Cs<sub>6</sub>OSe<sub>2</sub> (P-3m1) (in the Cs<sub>6</sub>OPo<sub>2</sub> lattice) was studied in r2SCAN+D3(BJ), where its direction-averaged optical dielectric constant equals 3.760 and its long-wavelength index of refraction (isotropic average) equals 1.939.